formula & space group & system & method & result & lab value \\
\hline
TlOF & P$\bar{4}$3m, cubic & - & DFT (r2SCAN) & ρ 9.81 g cm⁻³; cohesive energy E$_{c}$ 3.22 eV atom⁻¹; DOS at the Fermi level 0.06 per eV per atom & TlOF (cubic, I213): density = 9.9 g/cm³ \\
Gd3CoNi & C2/m & - & DFT (r2SCAN) & ρ 8.41 g cm⁻³; E$_{hull}$ (compound itself excluded from the hull) 16 meV atom⁻¹; cohesive energy E$_{c}$ 4.43 eV atom⁻¹; DOS at the Fermi level 0.79 per eV per atom & - \\
TbMgNi$_{2}$Sb$_{2}$ & P$\bar{4}$m2, tetragonal & - & DFT (r2SCAN) & ρ 7.51 g cm⁻³; E$_{hull}$ (compound itself excluded from the hull) 59 meV atom⁻¹; DOS at the Fermi level 0.45 per eV per atom & - \\
HfSeS & I4/m, tetragonal & - & r2SCAN+rVV10 & ρ 6.02 g cm⁻³; cohesive energy E$_{c}$ 5.76 eV atom⁻¹ & - \\
LiBiCr$_{2}$O$_{8}$ & P3, trigonal & no spin & r2SCAN+rVV10 & ρ 3.03 g cm⁻³; cohesive energy E$_{c}$ 4.61 eV atom⁻¹ & - \\
alpha-CdUO$_{4}$ & - & - & DFT (r2SCAN) & ρ 9.12 g cm⁻³; E$_{hull}$ (compound itself excluded from the hull) 17 meV atom⁻¹; cohesive energy E$_{c}$ 5.62 eV atom⁻¹ & - \\
HfPd$_{2}$Cu & P4/mmm, tetragonal & - & DFT (r2SCAN) & ρ 12.25 g cm⁻³; cohesive energy E$_{c}$ 5.09 eV atom⁻¹; DOS at the Fermi level 0.795 per eV per atom & - \\
tetragonal WSi$_{2}$ & - & - & DFT (LDA) & ρ 10.11 g cm⁻³; DOS at the Fermi level 0.07 per eV per atom & density = 9870 kg/m³ (C11b) \\
SmPdAl & P$\bar{6}$2m, hexagonal & - & DFT (r2SCAN) & ρ 7.65 g cm⁻³; E$_{hull}$ (compound itself excluded from the hull) 7 meV atom⁻¹; DOS at the Fermi level 0.62 per eV per atom & - \\
MgRh3Te6 & R-3 & - & DFT (r2SCAN) & ρ 7.43 g cm⁻³; E$_{hull}$ (compound itself excluded from the hull) 33 meV atom⁻¹; cohesive energy E$_{c}$ 3.71 eV atom⁻¹; DOS at the Fermi level 0.23 per eV per atom & - \\
Bi2Hg5Si4F36 & P-3 & - & DFT (r2SCAN) & ρ 5.89 g cm⁻³; E$_{hull}$ (compound itself excluded from the hull) 2 meV atom⁻¹; cohesive energy E$_{c}$ 3.69 eV atom⁻¹ & - \\
BaRh$_{2}$B$_{2}$H & I4mm, tetragonal & - & DFT (r2SCAN) & ρ 7.01 g cm⁻³; E$_{hull}$ (compound itself excluded from the hull) -3 meV atom⁻¹; cohesive energy E$_{c}$ 5.17 eV atom⁻¹; DOS at the Fermi level 0.37 per eV per atom & - \\
LiPd$_{2}$CuH$_{2}$ & Cmmm, orthorhombic & - & r2SCAN+rVV10 & ρ 8.10 g cm⁻³; E$_{hull}$ (compound itself excluded from the hull) 64 meV atom⁻¹; cohesive energy E$_{c}$ 3.46 eV atom⁻¹; DOS at the Fermi level 0.14 per eV per atom & - \\
Cu$_{2}$GaAlSe$_{4}$ & I$\bar{4}$, tetragonal & - & r2SCAN+rVV10 & ρ 5.23 g cm⁻³; E$_{hull}$ (compound itself excluded from the hull) 1 meV atom⁻¹; cohesive energy E$_{c}$ 3.88 eV atom⁻¹ & - \\
TcO$_{2}$ & P4$_{2}$/mnm, tetragonal & - & DFT (r2SCAN) & ρ 6.50 g cm⁻³; E$_{hull}$ (compound itself excluded from the hull) -234 meV atom⁻¹; cohesive energy E$_{c}$ 5.65 eV atom⁻¹ & TcO2 (P21/c): density = 6.9 g/cm³ \\
GdNbB$_{4}$ & P6/mmm, hexagonal & - & DFT (r2SCAN) & ρ 7.70 g cm⁻³; E$_{hull}$ (compound itself excluded from the hull) -47 meV atom⁻¹; cohesive energy E$_{c}$ 6.62 eV atom⁻¹; DOS at the Fermi level 0.15 per eV per atom & - \\